Calculated properties

Q: What does HSE06 ΔSCF on r²SCAN+rVV10 geometries give for an O atom (bonded to H and C, and to Zr of the surface; donating an H bond to O) of intact adsorbed iPrOH on hydroxylated monoclinic ZrO₂(1̄11) surface (4.5 bridging OH/nm²) (coverage = 0.75/nm2) (remark: its lab check passed, but had no case like this; a bond of the surface opens)?
A: The binding energy Eb of the oxygen 1s level with respect to the vacuum level of the surface without adsorbates (calibrated to one measured line) is 537.05 eV and the O 1s core-level shift with respect to the substrate line is 2.41 eV.

Task: estimate the r²SCAN ΔSCF on r²SCAN+rVV10 geometries result for an O atom (in CO2; bonded to C, and to 2 Zn of the surface) of reacted CO2 (turned into CHO3 (with OH from the slab, on In and Zn)) on amorphous InGaZnO₄ surface with OH at an areal density of 6.9 nm⁻² (coverage = 0.86/nm2) (remark: its lab check passed, but had no case like this; one small patch, and a learned potential made the glass; the surface is metastable, as it has a lower form; other products may be lower).
Answer: binding energy Eb of the oxygen 1s level with respect to the vacuum level of the surface without adsorbates (calibrated to one measured line) 537.08 eV, O 1s core-level shift with respect to the substrate line 2.53 eV, O 1s core-level shift excluding final-state screening, relative to the same line of the substrate 1.25 eV and final-state (screening) contribution to the O 1s binding energy shift from the substrate line 1.28 eV

Task: estimate the PBEsol ΔSCF on r²SCAN+rVV10 geometries result for an O atom (bonded to H and C; donating an H bond to O) of intact adsorbed EtCOOH on dried a-SiO₂ with strained, exposed Si atoms and 1.4 free OH groups per nm² (coverage = 0.69/nm2) (remark: its lab check passed, but had no case like this; one small patch, and a learned potential made the glass; the surface is metastable, as it has a lower form; at best metastable, as a reacted form is lower).
Answer: binding energy Eb of the oxygen 1s level with respect to the vacuum level of the surface without adsorbates (calibrated to one measured line) 539.79 eV and O 1s core-level shift with respect to the substrate line 1.62 eV

Task: estimate the PBEsol ΔSCF on r²SCAN+rVV10 geometries result for a surface O atom (bonded to H and 2 Al, and to Al of the adsorbate; donating 2 H bonds to O; 0.1 Å above the adsorbate-free surface's top heavy atom) beside intact adsorbed AlMe2Cl on hydroxylated α-Al₂O₃(0001) (15.3 bridging OH/nm²) (coverage = 0.73/nm2) (remark: its lab check passed, but had no case like this).
Answer: binding energy Eb of the oxygen 1s level with respect to the vacuum level of the surface without adsorbates (calibrated to one measured line) 536.40 eV and O 1s core-level shift with respect to the substrate line 2.06 eV

Q: What does HSE06 ΔSCF on r²SCAN+rVV10 geometries give for an O atom (bonded to H and C, and to Hf of the surface) of intact adsorbed hexafluoroacetylacetone (enol) on clean m-HfO₂(1̄11) (coverage = 0.76/nm2) (remark: its lab check passed, but had no case like this; at best metastable, as a reacted form is lower)?
A: The binding energy Eb of the oxygen 1s level with respect to the vacuum level of the surface without adsorbates (calibrated to one measured line) is 539.19 eV and the O 1s core-level shift with respect to the substrate line is 3.71 eV.

Q: What does PBEsol ΔSCF on r²SCAN+rVV10 geometries give for an O atom (bonded to C and Si; one of 3 alike) of gaseous (3-aminopropyl)triethoxysilane (APTES) (isolated molecule)?
A: The O 1s ionization potential (IP, relative to vacuum, aligned to one experimental line) is 537.40 eV and the O 1s chemical shift referenced to the oxygen atom bonded to 2 H in the free H₂O molecule is -2.50 eV.

Task: estimate the r²SCAN ΔSCF on r²SCAN+rVV10 geometries result for an O atom (in CO; bonded to C) of reacted tricarbonyl(1,3-cyclohexadiene)ruthenium (split into C8H8O2Ru (on Mo and O) and CO (on Mo)) on Mo(110), with half a layer of O in threefold hollows (2×1) (coverage 0.89 per nm²) (remark: its lab check passed, but had no case like this; other products may be lower).
Answer: O 1s core-level binding energy (CLBE, Fermi-level reference, aligned to one measured peak) 531.28 eV

Q: What does PBEsol ΔSCF on r²SCAN+rVV10 geometries give for an O atom (bonded to H and C) of intact adsorbed EtCOOH on bare CoSi2(111), ending in a Si-Co-Si trilayer (coverage 0.91 per nm²) (remark: its lab check passed, but had no case like this; at best metastable, as a reacted form is lower)?
A: The O 1s core-level binding energy (CLBE, Fermi-level reference, aligned to one measured peak) is 533.40 eV.

Q: What does r²SCAN ΔSCF on r²SCAN+rVV10 geometries give for a surface O atom (bonded to 2 Zn, and to Al of the adsorbate; 0.2 Å above the adsorbate-free surface's top heavy atom) beside the adsorbed product of the step O-H* + AlCl3 → O-AlCl2* + HCl on hydroxylated wurtzite ZnO(0001), with 5.6 bridging OH per nm² (coverage 0.92 per nm²) (remark: its lab check passed, but had no case like this; the slab has an unscreened polarization field; the slab's own field lowers the top's lines by roughly 0.2 eV against the substrate's; the product may have lower forms)?
A: The binding energy Eb of the oxygen 1s level with respect to the vacuum level of the surface without adsorbates (calibrated to one measured line) is 532.75 eV, the O 1s core-level shift with respect to the substrate line is -0.53 eV and the O 1s core-level shift excluding final-state screening, relative to the same line of the substrate is -1.05 eV.

Q: What does r²SCAN ΔSCF give for an O atom (bonded to 3 Zr at 2.08 to 2.22 Å; 4.0 Å into the amorphous ZrO2 from the electrode's outer plane) in a stack of TiN(001)/a-ZrO₂/TiN(001) MIM structure with 5.2 added oxygen atoms per nm² (remark: atoms' shifts narrowly missed their lab check; one small model of the interface; the oxide's binding energies are probably too high)?
A: The O 1s core-electron binding energy (CEBE) from the Fermi level, with one-line calibration to experiment is 529.71 eV.

Task: estimate the PBEsol ΔSCF on r²SCAN+rVV10 geometries result for an O atom (in CO; bonded to C) of the adsorbed product of the step W(CO)5* → W(CO)4* + CO* (earlier: W(CO)6 dissociates at its bond to CO) on bare Rh(111) surface (coverage = 1.01/nm2) (remark: its lab check passed, but had no case like this; the product may have lower forms).
Answer: O 1s core-level binding energy (CLBE, Fermi-level reference, aligned to one measured peak) 530.45 eV

Q: What does HSE06 ΔSCF on r²SCAN+rVV10 geometries give for an O atom (bonded to C and Hf; one of 4 alike) of intact adsorbed Hf(OEt)4 on β-Si3N4(0001) with 6.0 NH2 and 6.0 NH per nm² (coverage 0.67 per nm²) (remark: its lab check passed, but had no case like this)?
A: The binding energy Eb of the oxygen 1s level with respect to the vacuum level of the surface without adsorbates (calibrated to one measured line) is 535.14 eV.

Task: estimate the LAK ΔSCF on r²SCAN geometries result for an O atom (bonded to 2 W at 2.07 to 2.54 Å and 2 Zr at 2.09 to 2.18 Å; 1.7 Å into the orthorhombic Hf0.5Zr0.5O2 from the electrode's outer plane that the polarization points towards) in a stack of orthorhombic Hf₀.₅Zr₀.₅O₂ capacitor with W(001) electrodes and 6.0 excess oxygen atoms per nm² (remark: atoms' shifts narrowly missed their lab check; one small model of the interface; the stack has a lower, rebuilt form; the oxide's binding energies are probably too high).
Answer: O 1s core-electron binding energy (CEBE) from the Fermi level, with one-line calibration to experiment 530.58 eV

Task: estimate the r²SCAN ΔSCF result for an O atom (bonded to 3 Hf at 2.04 to 2.08 Å; 3.8 Å into the monoclinic HfO2(010) from the electrode's outer plane) in a stack of monoclinic HfO2(010) between Pt(111) electrodes (remark: atoms' shifts narrowly missed their lab check; one small model of the interface; the oxide's binding energies are probably too high).
Answer: O 1s core-electron binding energy (CEBE) from the Fermi level, with one-line calibration to experiment 529.90 eV

Task: estimate the LAK ΔSCF on r²SCAN geometries result for an O atom (bonded to 2 Si at 1.66 to 1.67 Å and 1 Ru at 2.44 Å; 2.5 Å into the amorphous SiO2 from the electrode's outer plane) in a stack of amorphous SiO₂ sandwiched between Ru(0001) electrodes with 1.1 additional O atoms/nm² (remark: atoms' shifts narrowly missed their lab check; one small model of the interface; the oxide's binding energies are probably too high).
Answer: O 1s core-electron binding energy (CEBE) from the Fermi level, with one-line calibration to experiment 532.27 eV

Task: estimate the r²SCAN ΔSCF on r²SCAN+rVV10 geometries result for an O atom (bonded to 3 Ir of the surface) of reacted RuO4 (split into O3Ru (on Ir) and O (on Ir)) on bare Ir(111) (coverage 0.98 per nm²) (remark: its lab check passed, but had no case like this; other products may be lower).
Answer: O 1s core-level binding energy (CLBE, Fermi-level reference, aligned to one measured peak) 530.16 eV

Task: estimate the RPBE ΔSCF on r²SCAN+rVV10 geometries result for an O atom (in ClMoO2; bonded to Mo, and to Si and Ti of the surface) of reacted MoO2Cl2 (split into ClMoO2 (on Si and Ti) and Cl (on Ti)) on clean C54 TiSi₂(001) surface (coverage = 0.64/nm2) (remark: its lab check passed, but had no case like this; the thin slab distorts; the surface is metastable, as it has a lower form; other products may be lower).
Answer: O 1s core-level binding energy (CLBE, Fermi-level reference, aligned to one measured peak) 530.51 eV

Q: What does RPBE ΔSCF on r²SCAN+rVV10 geometries give for an O atom (bonded to C, and to Ru of the surface) of intact adsorbed tBuCOOH on Ru(0001)-(2×2) with 0.25 ML of O in hcp sites (coverage = 0.99/nm2) (remark: its lab check passed, but had no case like this)?
A: The O 1s core-level binding energy (CLBE, Fermi-level reference, aligned to one measured peak) is 531.97 eV.

Q: What does RPBE ΔSCF on r²SCAN+rVV10 geometries give for an O atom (in C5MoO5; bonded to C; one of 5 alike) of reacted Mo(CO)6 (split into C5MoO5 (on Al and Ni) and CO (on Ni)) on pristine NiAl(110) (coverage = 1.08/nm2) (remark: its lab check passed, but had no case like this; other products may be lower)?
A: The O 1s core-level binding energy (CLBE, Fermi-level reference, aligned to one measured peak) is 532.41 eV.

Q: What does PBEsol ΔSCF on r²SCAN+rVV10 geometries give for an O atom (in C8H10O2Ru; bonded to C, and to 2 W of the surface) of the adsorbed product of the step Ru(dmbd)(CO)3 → Ru(dmbd)(CO)2* + CO* (dmbd = 2,3-dimethylbutadiene) on bare W(110) surface (coverage = 0.88/nm2) (remark: its lab check passed, but had no case like this; the product may have lower forms)?
A: The O 1s core-level binding energy (CLBE, Fermi-level reference, aligned to one measured peak) is 531.67 eV.

Task: estimate the HSE06 ΔSCF result for the mean line of the regular O atoms inside the amorphous HfO2 in a stack of HfO₂/SiO₂ on s-Si₀.₇₅Ge₀.₂₅(001) (pseudomorphic to Si) (remark: one small model of the interface; the alloy is an ordered stand-in; includes this model's interface dipole).
Answer: O 1s line position on the binding-energy scale (Si₀.₇₅Ge₀.₂₅ VBM at zero, calibrated to one measured line) 530.89 eV

Task: estimate the RPBE ΔSCF on r²SCAN+rVV10 geometries result for an O atom (bonded to H and C, and to Co of the surface) of intact adsorbed iPrOH on bare Co(0001) (coverage 1.19 per nm²) (remark: the hole is probably overscreened in this small cell).
Answer: O 1s core-level binding energy (CLBE, Fermi-level reference, aligned to one measured peak) 532.75 eV

Task: estimate the HSE06 ΔSCF on r²SCAN+rVV10 geometries result for an O atom (bonded to C and Pd; one of 4 alike) of gaseous bis(hexafluoroacetylacetonato)palladium (Pd(hfac)2) (gas phase, single molecule) (remark: its lab check passed, but lacked some of these elements).
Answer: O 1s ionization potential (IP, relative to vacuum, aligned to one experimental line) 538.97 eV and O 1s chemical shift referenced to the oxygen atom bonded to 2 H in the free H₂O molecule -0.93 eV

Task: estimate the PBEsol ΔSCF on r²SCAN geometries result for an O atom (bonded to 3 Hf at 2.10 to 2.21 Å and 1 Ti at 2.23 Å; 2.1 Å into the monoclinic HfO2(010) from the electrode's outer plane) in a stack of TiN(001)/HfO₂(010)/TiN(001) heterostructure with HfO₂ in the monoclinic phase (remark: atoms' shifts narrowly missed their lab check; one small model of the interface; the stack has a lower, rebuilt form; the oxide's binding energies are probably too high).
Answer: O 1s core-electron binding energy (CEBE) from the Fermi level, with one-line calibration to experiment 531.55 eV

Task: estimate the HSE06 ΔSCF on r²SCAN+rVV10 geometries result for an O atom (bonded to 2 Si of the surface) of reacted RuO4 (split into O3Ru (on Ge and Si) and O (on Si)) on Si₀.₅Ge₀.₅(100)-(2×1) slab whose dimer atoms each carry one H (coverage = 0.82/nm2) (remark: its lab check passed, but had no case like this; one random arrangement of the alloy; other products may be lower).
Answer: binding energy Eb of the oxygen 1s level with respect to the vacuum level of the surface without adsorbates (calibrated to one measured line) 535.69 eV

Task: estimate the r²SCAN ΔSCF on r²SCAN+rVV10 geometries result for an O atom (bonded to C and Si) of intact adsorbed Si(OEt)4 on pristine RuAl(110) (coverage = 1.00/nm2) (remark: its lab check passed, but had no case like this; at best metastable, as a reacted form is lower).
Answer: O 1s core-level binding energy (CLBE, Fermi-level reference, aligned to one measured peak) 531.76 eV

Q: What does r²SCAN ΔSCF give for an O atom (bonded to 2 Al at 1.74 to 1.79 Å and 1 Ru at 2.11 Å; 2.1 Å into the amorphous Al2O3 from the electrode's outer plane) in a stack of amorphous Al2O3 between Ru(0001) electrodes (remark: atoms' shifts narrowly missed their lab check; one small model of the interface; the stack has a lower, rebuilt form; the oxide's binding energies are probably too high)?
A: The O 1s core-electron binding energy (CEBE) from the Fermi level, with one-line calibration to experiment is 530.49 eV.

Task: estimate the r²SCAN ΔSCF on r²SCAN+rVV10 geometries result for a surface O atom (bonded to 3 Ti; 1.9 Å below the surface's top heavy atom; one of 9 alike) of hydroxylated (001) surface of anatase TiO₂ with 4.7 terminal OH groups per nm² (remark: the real surface's full reconstruction is left out).
Answer: O 1s ionization potential (IP, relative to vacuum, aligned to one experimental line) 535.79 eV, O 1s core-level shift with respect to the substrate line 0.14 eV, O 1s core-level shift excluding final-state screening, relative to the same line of the substrate -0.07 eV and final-state (screening) contribution to the O 1s binding energy shift from the substrate line 0.21 eV

Task: estimate the PBEsol ΔSCF on HSE06 geometries result for the mean line of the regular O atoms inside the amorphous InGaZn4O7 in a stack of amorphous HfO₂ on an amorphous InGaZn₄O₇ substrate (remark: one small model of the interface).
Answer: O 1s peak position (binding energy, amorphous InGaZn₄O₇ VBM at zero, calibrated to one experimental peak) 529.04 eV

Q: What does PBEsol ΔSCF on r²SCAN+rVV10 geometries give for an O atom (bonded to C and Ti, and to Si of the surface; one of 2 alike) of intact adsorbed Ti(OMe)4 on bare Si(100), with buckled dimers (p(2×2)) (coverage 0.85 per nm²) (remark: its lab check passed, but had no case like this)?
A: The binding energy Eb of the oxygen 1s level with respect to the vacuum level of the surface without adsorbates (calibrated to one measured line) is 537.94 eV.

Task: estimate the r²SCAN ΔSCF on HSE06 geometries result for the mean line of the regular O atoms inside the amorphous SiO2 in a stack of amorphous ZrO₂ on an amorphous SiO₂ substrate (remark: one small model of the interface; includes this model's interface dipole).
Answer: O 1s peak position (binding energy, amorphous ZrO₂ VBM at zero, calibrated to one experimental peak) 530.02 eV

Task: estimate the PBEsol ΔSCF on r²SCAN+rVV10 geometries result for an O atom (in CO; bonded to C) of reacted Cr(CO)6 (split into C5CrO5 (on Cu) and CO (on Cu)) on bare Cu(111) surface (coverage = 1.14/nm2) (remark: its lab check passed, but had no case like this; other products may be lower).
Answer: O 1s core-level binding energy (CLBE, Fermi-level reference, aligned to one measured peak) 532.69 eV